HISS run on BaMgCdGe2 (space group F222) finished: calculated VBM–CBM gap = 0.00 eV
r2SCAN run on Hf3TiCN3 (space group Amm2, #38) finished: calculated VBM–CBM gap = 0.00 eV